formula	system	theory	remark	desorption energy of the volatile etch product [eV]
fluorinated (-111) surface of monoclinic ZrO2 with 18.0 F atoms per nm²	reaction Zr(C2H5)4* → Zr vacancy + Zr(C2H5)4(g) at a top Zr atom (originally bonded to 6 F; already out on the surface, 6.4 Å from its lattice site), reconstructed surface, 1.33 nm² cell	HSE06-D3(BJ)//r2SCAN+rVV10	not checked against measurements; includes a rearrangement of the surface; the surface has many rebuilt forms, and lower ones may exist; the surface is metastable, as it has a lower form	2.32